Simulation summary

transition-state theory on r2SCAN+rVV10 (no better than guessing on published processes) predicts that the initial uptake of HfCl4 after the inhibitor (dimethylamino)trimethylsilane (100 Pa; a full layer wherever it stays) on pair of bare Cu(111) and, as its reference, amorphous TiO2 with 4.1 OH/nm² (precursor gas at 10 Pa) (remark: this method missed its lab check on sticking probabilities; first steps on ideal surfaces, not a film's selectivity; one patch of a glass that a learned potential made; the limits are for a further step that takes 1 s or no time; this approach missed its lab check on selectivity; uptake on TiO2 is rough) has a lower limit of log10 of the uptake rate on Cu(111) over that on TiO2 (150 °C) of 3.0, a lower limit of log10 of the uptake rate on Cu(111) over that on TiO2 (250 °C) of 0.2, a lower limit of log10 of the uptake rate on Cu(111) over that on TiO2 (350 °C) of -1.7, a upper limit of log10 of the uptake rate on Cu(111) over that on TiO2 (150 °C) of 6.0, a upper limit of log10 of the uptake rate on Cu(111) over that on TiO2 (250 °C) of 5.8 and a upper limit of log10 of the uptake rate on Cu(111) over that on TiO2 (350 °C) of 5.5.